crystal  case  functional  remark  result
amorphous gallium-zinc oxide (1:5 Ga:Zn)  O atom (neighbours Zn at 1.79 Å (which has 3 O), Zn at 1.91 Å (4 O), Zn at 1.91 Å (4 O); 3.02 Å from the defect) at an O vacancy (charge 0; the missing O was bonded to 1 Ga and 2 Zn; nearest metals Ga at 1.5 Å, Zn at 1.5 Å, Zn at 2.2 Å, Zn at 3.2 Å and Zn at 3.6 Å)  HSE06 on r2SCAN geometries  such values missed their lab check; a learned potential made the glass  ¹⁷O quadrupole coupling constant (C_Q) 3.76 MHz; EFG asymmetry parameter η 0.79
amorphous 2:1:3 indium-gallium-zinc oxide  O atom (bonded to 3 In and 1 Zn; 3.28 Å from the defect) at an O vacancy (charge 0; the missing O was bonded to 2 In, 1 Ga and 1 Zn; nearest metals In at 2.3 Å, In at 2.4 Å, Zn at 2.5 Å, Ga at 3.0 Å and Zn at 3.2 Å)  HSE06 on r2SCAN geometries  such values missed their lab check; a learned potential made the glass  ¹⁷O quadrupole coupling constant (C_Q) 2.70 MHz
amorphous 1:1:4 indium-gallium-zinc oxide  O atom (bonded to 1 Ga and 3 Zn; 2.45 Å from the defect) at an O vacancy holding two H (charge 0; as two H on metals; the missing O was bonded to 2 In and 2 Zn; nearest metals In at 2.0 Å, Zn at 2.1 Å, Zn at 2.2 Å, In at 2.9 Å and Ga at 3.1 Å)  LAK on r2SCAN geometries  such values missed their lab check; a learned potential made the glass; the sign means little, as η is near 1  ¹⁷O quadrupole coupling constant (C_Q) 3.67 MHz
amorphous 1:2:1 indium-gallium-zinc oxide  O atom (bonded to 1 In and 2 Ga; 3.06 Å from the defect) at interstitial H (charge -1; as a hydroxyl; nearest metals In at 2.6 Å, In at 2.6 Å, Ga at 2.7 Å, Ga at 2.8 Å and Ga at 3.0 Å)  HSE06 on r2SCAN geometries  such values missed their lab check; a learned potential made the glass; metals trap two of the electrons, and in HSE06 such forms are almost never as stable as charge +1; includes a lasting rearrangement of the glass  ¹⁷O quadrupole coupling constant (C_Q) 4.14 MHz
amorphous InGaZnO4  O atom (bonded to 2 In and 1 Ga; 3.54 Å from the defect) at an O vacancy holding one H (charge -1; as H on metal; the missing O was bonded to 2 Ga and 1 Zn; nearest metals Ga at 1.4 Å, Zn at 1.9 Å, Ga at 2.3 Å, Ga at 3.0 Å and Zn at 3.4 Å)  r²SCAN  such values missed their lab check; a learned potential made the glass; it may ionize in a larger cell; metals trap two of the electrons, and in HSE06 such forms are almost never as stable as charge +1  ¹⁷O quadrupole coupling constant (C_Q) 4.49 MHz; EFG asymmetry parameter η 0.19
amorphous 1:3:6 indium-gallium-zinc oxide  O atom (bonded to 4 Zn; 3.51 Å from the defect) at an O vacancy holding one H (charge -1; as H on metal; the missing O was bonded to 1 Ga and 3 Zn; nearest metals Zn at 1.5 Å, Ga at 1.7 Å, Zn at 2.0 Å, Zn at 2.3 Å and Ga at 3.5 Å)  HSE06 on r2SCAN geometries  such values missed their lab check; a learned potential made the glass; metals trap two of the electrons, and in HSE06 such forms are almost never as stable as charge +1  ¹⁷O quadrupole coupling constant (C_Q) 2.10 MHz
amorphous Ga-Zn oxide (Ga:Zn = 1:2)  O atom (bonded to 3 Ga at 1.84 to 1.92 Å), defect-free, quenched sample 7  r²SCAN  such values missed their lab check; a learned potential made the glass  ¹⁷O quadrupole coupling constant (C_Q) 5.73 MHz; EFG asymmetry parameter η 0.48
amorphous 2:3:1 indium-gallium-zinc oxide  O atom (bonded to 2 In and 2 Ga; 2.70 Å from the defect) at an O vacancy with one H 2.6 Å away (charge -1; as H on metal; the missing O was bonded to 3 In; the metals nearest to the vacant site are In at 1.5 Å, In at 2.0 Å, In at 2.3 Å, Ga at 3.1 Å and Zn at 3.2 Å)  LAK on r2SCAN geometries  such values missed their lab check; a learned potential made the glass; metals trap two of the electrons, and in HSE06 such forms are almost never as stable as charge +1  ¹⁷O quadrupole coupling constant (C_Q) 4.04 MHz
amorphous 3:1:1 indium-gallium-zinc oxide  O atom (bonded to 2 In and 1 Ga; 3.65 Å from the defect) at interstitial H (charge -1; as H on metal; nearest metals Zn at 1.6 Å, In at 1.9 Å, In at 3.0 Å, In at 3.4 Å and In at 3.5 Å)  HSE06 on r2SCAN geometries  such values missed their lab check; a learned potential made the glass; usually not the lowest form at this charge  ¹⁷O quadrupole coupling constant (C_Q) 4.24 MHz
amorphous gallium-zinc oxide (2:1 Ga:Zn)  O atom (bonded to 2 Ga and 1 Zn; 3.50 Å from the defect) at an O vacancy with one H 3.5 Å away (charge -1; as H on metal; the missing O was bonded to 2 Ga and 1 Zn; the metals nearest to the vacant site are Ga at 1.3 Å, Ga at 1.8 Å, Zn at 2.1 Å, Ga at 3.2 Å and Ga at 3.5 Å)  r²SCAN  such values missed their lab check; a learned potential made the glass; metals trap two of the electrons  ¹⁷O quadrupole coupling constant (C_Q) 3.04 MHz; EFG asymmetry parameter η 0.44
amorphous In-Ga oxide (In:Ga = 1:5)  O atom (bonded to 1 In and 2 Ga; 3.85 Å from the defect) at interstitial H (charge +1; as a hydroxyl; nearest metals Ga at 2.3 Å, Ga at 2.5 Å, In at 2.5 Å, Ga at 2.6 Å and Ga at 3.0 Å)  r²SCAN  such values missed their lab check; a learned potential made the glass  ¹⁷O quadrupole coupling constant (C_Q) 4.86 MHz; EFG asymmetry parameter η 0.55
amorphous 1:3:2 indium-gallium-zinc oxide  O atom (bonded to 1 In, 1 Ga and 2 Zn; 2.93 Å from the defect) at an O vacancy holding two H (charge 0; as two H on metals; the missing O was bonded to 2 Ga and 2 Zn; nearest metals Zn at 1.9 Å, Ga at 2.0 Å, Ga at 2.1 Å, Zn at 2.4 Å and Zn at 3.4 Å)  HSE06 on r2SCAN geometries  such values missed their lab check; a learned potential made the glass  ¹⁷O quadrupole coupling constant (C_Q) 4.24 MHz
amorphous In-Ga-Zn oxide (In:Ga:Zn = 4:1:1)  O atom (neighbours Zn at 1.96 Å (which has 4 O), In at 2.13 Å (5 O), In at 2.16 Å (4 O), In at 2.24 Å (5 O); 2.76 Å from the defect) at an O vacancy holding one H (charge +1; as H on metal; the missing O was bonded to 3 In; nearest metals In at 2.1 Å, In at 2.2 Å, In at 2.2 Å, In at 3.0 Å and In at 3.5 Å)  r²SCAN  such values missed their lab check; a learned potential made the glass  ¹⁷O quadrupole coupling constant (C_Q) 0.75 MHz; EFG asymmetry parameter η 0.40
amorphous In-Zn oxide (In:Zn = 1:2)  O atom (bonded to 2 In and 2 Zn; 3.45 Å from the defect) at an O vacancy holding two H (charge +2; as one H on metal and a hydroxyl; the missing O was bonded to 1 In and 3 Zn; nearest metals Zn at 1.7 Å, In at 1.9 Å, Zn at 2.2 Å, Zn at 2.7 Å and In at 3.3 Å)  LAK on r2SCAN geometries  such values missed their lab check; a learned potential made the glass  ¹⁷O quadrupole coupling constant (C_Q) -2.68 MHz
a-In2O3  O atom (bonded to 4 In; 2.71 Å from the defect) at an O vacancy (charge +2; the missing O was bonded to 4 In; nearest metals In at 2.2 Å, In at 2.6 Å, In at 2.7 Å, In at 2.8 Å and In at 3.6 Å)  HSE06 on r2SCAN geometries  such values missed their lab check; a learned potential made the glass; includes a lasting rearrangement of the glass  ¹⁷O quadrupole coupling constant (C_Q) 2.88 MHz
amorphous 2:1:2 indium-gallium-zinc oxide  O atom (of a hydroxyl; neighbours Zn at 2.07 Å (which has 3 O), In at 2.24 Å (6 O), Zn at 2.25 Å (5 O); H at 0.966 Å; 0.97 Å from the defect) at interstitial H (charge -1; as a hydroxyl; nearest metals Zn at 2.6 Å, Zn at 2.7 Å, In at 2.7 Å, Ga at 3.0 Å and Zn at 3.2 Å)  HSE06 on r2SCAN geometries  such values missed their lab check; a learned potential made the glass; it may ionize in a larger cell; metals trap two of the electrons, and in HSE06 such forms are almost never as stable as charge +1; includes a lasting rearrangement of the glass  ¹⁷O quadrupole coupling constant (C_Q) -6.96 MHz; EFG asymmetry parameter η 0.66